{"compound": "Ga2PbO4", "space_group": "No. 9", "system": "-0.75% biaxial strain in the (001) plane", "method": "DFT-PBE", "lattice constant a [Å]": 5.302, "lattice constant b [Å]": 9.458, "lattice constant c [Å]": 8.767, "density [g/cm³]": 6.203, "mean distance to the nearest neighbour [Å]": 1.923, "shortest distance from Pb to its first shell of neighbours [Å]": 2.309}